Simulation summary

[DFT-PBEsol] alpha-cristobalite SiO2 (101) surface carrying 4.9 × 10¹⁴ single silanols/cm², band of the bend of OH bonded to Hf and Si (one mode per cell) at the reacting site after the step O-H* + HfCp(NMe2)3 → O-Hf(NMe2)3* + CpH, 1.6 nm² cell (remark: not checked against measurements; the product may have lower forms): surface-normal component of the infrared intensity per cell = 20 km/mol